DFT results

## α-cristobalite SiO2(101) with 4.9 NH2 per nm², band of the wag of NH2 bonded to Hf and Si (mixed with the rock of NH2 bonded to Si; Si-N stretch of NH2 bonded to Si; the lower in wavenumber of 2 such; one mode per cell) at the reacting site after the step N-H* + HfCl4 → N-HfCl3* + HCl, 1.6 nm² cell
r2SCAN+rVV10 results
remark: not checked against measurements; one of several forms of this termination; the product may have lower forms
infrared intensity (per cell, field normal to the surface): 6.8 km/mol